{"formula": "bare Si(100) p(2×2) surface with tilted dimers", "case": "surface Si atom (bonded to 3 Si, and to C of the adsorbate; 0.4 Å below the adsorbate-free surface's top heavy atom; one of 4 alike) beside intact adsorbed pyrrole, surface coverage 0.85 nm⁻²", "xc": "PBEsol ΔSCF on r2SCAN+rVV10 geometries", "core-level Si 2p3/2 binding energy (from the vacuum level of the adsorbate-free surface, calibrated to one measured line) [eV]": 104.26, "core-level Si 2p3/2 binding-energy shift (relative to the substrate's own line) [eV]": -0.08}
{"formula": "silanol-terminated SiO₂ (α-cristobalite, (101) face) with 4.9 single ≡Si–OH sites per nm²", "case": "Si atom (in C3H11HfO3Si; bonded to O and 3 C) of the adsorbed product of the step Hf-O-H* + SiMe3(NMe2) → Hf-O-SiMe3* + HNMe2 (earlier: HfCl4 binds at O-H and loses Cl as HCl, then H2O replaces the grafted group's Cl with OH, releasing HCl (three times)), surface coverage 0.61 nm⁻²", "xc": "PBEsol ΔSCF on r2SCAN+rVV10 geometries", "remark": "its lab check passed, but had no case like this; the product may have lower forms", "core-level Si 2p3/2 binding energy (from the vacuum level of the adsorbate-free surface, calibrated to one measured line) [eV]": 106.09, "core-level Si 2p3/2 binding-energy shift (relative to the substrate's own line) [eV]": -2.31}